First-principles data

With r²SCAN+rVV10, we obtain for Sc,F-codoped polar orthorhombic Hf0.5Zr0.5O2 (Pca2₁) with Sc on 3.12% of cation sites and F on 1.56% of anion sites (stress-free, Zr16Hf15ScO63F SQS supercell, one configuration) an effective coordination number of oxygen of 3.4, an average length of bonds to O of 2.137 Å, an effective coordination number of fluorine of 2.9 and an average length of bonds to F of 2.209 Å.
Calculations on the ligand transfer F* + TiCl4 → Cl* + TiFCl3, which hands Cl to a top Ga atom (originally bonded to 6 F) on GaF3(01-12) at its sixfold site (2.01 nm² cell) with rev-vdW-DF2//r²SCAN+rVV10 (remark: not checked against measurements) yield an energy of the most strongly bound state found relative to the separated reactants of -1.63 eV and an E(separated products) − E(most strongly bound state found) of 1.36 eV.
With HSE06 on r²SCAN geometries, we obtain for a Zn atom (bonded to 4 O; 3.80 Å from the defect) at an O vacancy holding two H (charge +2; as one H on metal and a hydroxyl; the missing O was bonded to 1 In, 1 Ga and 1 Zn; nearest metals Zn at 1.9 Å, Ga at 1.9 Å, In at 2.3 Å, Ga at 3.3 Å and In at 3.7 Å) in amorphous 3:2:1 indium-gallium-zinc oxide (remark: such values missed their lab check; a learned potential made the glass) a C_Q (e²qQ/h) of ⁶⁷Zn of -19.2 MHz.
Calculations on the point defect Mo(Ti) in rutile TiO2 (M_tot = 1 μ_B at q = +1, M_tot = 2 μ_B at q = 0) with HSE06 (remark: depends on the cell's size; the host also self-traps holes; such energies were too low in their lab check) yield a vertical photoluminescence energy for hole capture at charge 0 of 1.63 eV and a vertical absorption energy for exciting a valence band electron to the defect at charge +1 of 3.42 eV.